DFT results

Na3SbCo2O6 (C2/m) (spins up-up-down) was studied in AM05, where its magnetization M equals 0.2 Bohr magnetons per atom. A 2D form of O₆OsRe (biaxial strain ε_∥ = +3.2%) was studied in PBEsol, where its magnetization M equals 0.1 Bohr magnetons per atom. WCr2PtC (P4/mmm) (-0.5% biaxial strain in the (001) plane) was studied in HISS, where its magnetization M equals 0.0 Bohr magnetons per atom. Within PBEsol+SOC, AuMn₂PdSb₂ (P4̄m2) is found to have a magnetization M of 1.5 Bohr magnetons per atom. Within WC, VSe (P63/mmc) (remark: not the ground state) is found to have a magnetization M of 1.3 Bohr magnetons per atom. Ce₄IrS₂Se (P2/m) was studied in PBEsol, where its magnetization M equals 0.3 Bohr magnetons per atom. Within r2SCAN, ScMn2Al5 (I4/mmm) (-0.8% biaxial strain in the (001) plane) is found to have a magnetization M of 0.0 Bohr magnetons per atom. Within HSE06, Br₅ClCrCs₂ (I4mm) ((001) in-plane biaxial strain of +1.2%) is found to have a magnetization M of 0.2 Bohr magnetons per atom. Al₂CCe₂Ru₂ (C2/m) (-1.5% [100] uniaxial strain) was studied in PBEsol, where its magnetization M equals 0.1 Bohr magnetons per atom. Within rev-vdW-DF2+U+SOC, Pu2SOF2 (P-4m2) is found to have a magnetization M of 1.5 Bohr magnetons per atom. C₂Cr₃Ga (P6₃/mmc) (-0.5% [112̄0] uniaxial strain) was studied in HSEsol, where its magnetization M equals 1.0 Bohr magnetons per atom. Br₂CuFeI₂ (P1) ((010) in-plane biaxial strain of +1%) was studied in PBEsol, where its magnetization M equals 0.0 Bohr magnetons per atom. Co₃Ga (I4/mmm) (constrained to the Rh₃Ga lattice) was studied in PBEsol, where its magnetization M equals 1.1 Bohr magnetons per atom. H4FeNBr3 (P63) was studied in r2SCAN, where its magnetization M equals 0.4 Bohr magnetons per atom. Within PBEsol, Co₂Y₃Zn (P4/mmm) is found to have a magnetization M of 0.1 Bohr magnetons per atom. CdTi₂ (P6₃/mmc) was studied in r2SCAN, where its magnetization M equals 0.7 Bohr magnetons per atom.